Within vdW-DF-cx, monoclinic AgAuNi10 in C2/m, no. 12 (remark: doubtful: it includes the strain energy of another functional's geometry) is found to have a ΔE_mix vs. Cmmm AuNi5 and Cmmm AgNi5 of -2.201 meV per atom.